1. Sr2Au [Fm-3m]: HSE calculated band-gap energy 0.00 eV
2. Ga₂In₂AsPSb₂ [P2], superlattice period 1 + 1: HSE calculated band-gap energy 0.36 eV
3. C15 TiCo2 [Fd-3m]: r²SCAN calculated band-gap energy 0.00 eV
4. In₂PdNiPt₂Y₂ [P3m1], superlattice period 2 + 2: vdW-DF-C09 calculated band-gap energy 0.00 eV